Simulation summary

Compound & Case & Theory & Remark & d$_{min}$(H_molecule–N_inhibitor) [Å] & z-position of the precursor Ru relative to the top heavy atom of the undisturbed layer [Å] & net molecular charge in the adsorbed state (Bader partitioning) [e] \\
\hline
amorphous Si$_{3}$N$_{4}$, surface groups: 4.3 NH$_{2}$/nm² + 4.3 NH/nm² & bis(ethylcyclopentadienyl)ruthenium adsorbed on a full inhibitor layer of 1,2,4-triazole (bound by triazole + NH2* → C2H2N3* + NH3; 3.4 per nm²), A = 1.16 nm² per cell & r²SCAN+rVV10 & one patch of a glass that a learned potential made; the slab has a lower form & 2.34 & 2.1 & 0.00 \\